Simulation summary

compound & case & functional & remark & result \\
\hline
bare Cu(111) surface & HfCl4 adsorbed on a full inhibitor layer of methanethiol (bound by MeSH → CH3S* + ½ H2; 6.1 per nm²), less one molecule per cell,, surface cell area 1.48 nm² & transition-state theory on rev-vdW-DF2//r²SCAN+rVV10 & not checked against measurements; the inhibitors move aside, over an unknown barrier; with estimated vibrations & Arrhenius desorption activation energy of the intact molecule at 250 °C 1.47 eV; 150 °C rate constant for desorption as the intact molecule, as log10(k/s⁻¹) -0.7; 250 °C rate constant for desorption as the intact molecule, as log10(k/s⁻¹) 2.7; 350 °C rate constant for desorption as the intact molecule, as log10(k/s⁻¹) 4.9 \\
a-HfO$_{2}$ on a-SiO$_{2}$ & O atom (bonded to 1 H at 0.96 Å, 1 Si at 1.71 Å and 1 Hf at 2.24 Å; bonded to the added H; 1.8 Å into the amorphous SiO2 from the interface) at interstitial H (charge +1; 2.3 Å into the amorphous SiO2 from the interface) in a stack & HSE06 ΔSCF & atoms' shifts narrowly missed their lab check; one small model of the interface; includes a wider rearrangement of the stack; atoms move off their sites; includes this model's interface dipole & O 1s CLS vs. mean BE inside defect-free a-HfO$_{2}$ 3.59 eV \\